Calculated properties

* ZrSn$_{3}$S$_{8}$ in P3m1: rev-vdW-DF2 formation energy -0.81 eV/atom
* C18H8N4Se2 in C2/m: r2SCAN+D3(BJ) formation energy 0.12 eV/atom